DFT results

| compound | symmetry | case | theory | remark | result |
|---|---|---|---|---|---|
| La2GaSn | Amm2 | using the Sr2GaSn cell parameters | r²SCAN | - | mean nearest-neighbor separation 3.152 Å; mean distance between the lanthanum site and the 7 closest atoms 3.445 Å |
| BaNiZnBr6 | P312 | - | WC | - | heat of formation -1.3 eV per atom |
| Y2Fe4Si3Ge | Amm2 | +2.4% biaxial (001) strain at constant perpendicular cell length | LDA | - | N(E) within ~0.2 eV of EF 0.789 states/eV per atom |
| NaGaAs | C2/m | under biaxial strain of -2% in the (001) plane | BEEF-vdW | without LO-TO splitting | highest Γ-point phonon frequency 256 1/cm |
| CdZn3Se2Te2 | R3m | +1.5% strain applied along the [11-20] axis | PBEsol | - | lowest zone-center optical phonon frequency (negative if imaginary) 27.16 1/cm |
| KBa2BiO | P4/mmm | - | MACE-MPA-0 (machine-learned potential) | - | heat of formation -1.5 eV per atom |
| Ba2SrSc | P4mm | - | optB88-vdW | - | heat of formation 0.2 eV per atom |
| B2CSe | I-42d | - | PET-OMAD-S (machine-learned potential) | - | C44 212.0 GPa; νH 0.147; speed of sound (longitudinal, polycrystalline) 9.585 km s⁻¹; polycrystalline transverse sound velocity 6.163 km s⁻¹; Debye temperature (elastic) 944.3 K |
| Ga2GeS | I-42d | - | PET-MAD-S 1.6 (machine-learned potential) | - | K0 62 GPa |
| MgPbP2O8 | C2/m | - | HSE06 | - | calculated lowest direct bandgap 2.824 eV |
| Be3ZnSeTe3 | Pm | - | BEEF-vdW | - | hole conductivity effective mass (directional harmonic mean) 0.293 m_0 |
| AlB2N3 | P-4m2 | +0.5% biaxial strain in the (001) plane | r2SCAN+D3(BJ) | - | mean atomic volume 7 Å³ per atom |
| BaCu2Ga | R-3m | - | AM05 | - | heat of formation -0.2 eV per atom |
| NaGaH4 (sodium gallium hydride) | F-43m | - | r2SCAN+D4 | - | hole conductivity effective mass (directional harmonic mean) 0.805 m_0 |
| LaCu4Ag2 | I4/mmm | - | r²SCAN | - | phonon-limited in-plane resistivity ρab at 300 K 50.96 uOhm cm; phonon-limited resistivity along the c axis at 300 K 59.54 uOhm cm; λ 1.061; 300 K electron mean free path 2.381 nm |
| K4Na2AsBi | P-6m2 | - | SevenNet-l3i5 (machine-learned potential) | - | K0 13 GPa |